DFT results

Within PBE, Sc4In3N7 (R-3m) (R-3m order with 29% unlike pairs) is found to have an energy relative to the R-3m ordering with 14% unlike pairs of 8.861 meV atom⁻¹.